Computed values

formula, symmetry, case, method, result
AlZr, P-6m2, "W substituting for Zr, 1 in 18", DFT (r2SCAN), a-axis lattice constant 3.058 angstrom; unit-cell parameter c 4.861 angstrom; ⟨d⟩ from the doped site to its 12 NNs 2.940 angstrom; per-atom volume change ΔV/V0 -1.144 %
GeSiO4, "P21, No. 4", -, DFT (PBEsol), a-axis lattice constant 4.975 angstrom; unit-cell parameter b 5.012 angstrom; unit-cell parameter c 7.020 angstrom; volumetric mass density 3.125 g/cm3; nearest-neighbor distance averaged over all atoms 1.678 angstrom; conventional-cell β 90.22 degrees